First-principles data

crystal & system & method & local spin population from Voronoi analysis [electrons] \\
\hline
diamond cubic Si & Cr interstitial, charge +1, spin 5/2, about Td symmetry, nucleus: Si with 4 Si at 2.35 to 2.42 Å and 1 Cr at 2.75 Å, 2.75 Å from the atom with the most spin, mean of 6 alike & PBEsol on HSE06 geometries & 0.073 \\